Simulation summary

V2RhC(11-20) surface (space group P63/mmc, No. 194), 7.1 Å film by PET-OMat-S (machine-learned potential) => surface energy 2.77 J/m2
HfPdCu(110) surface (space group P4/mmm, No. 123), 4.7 Å film by MACE-MPA-0 (machine-learned potential) => surface energy 1.39 J/m2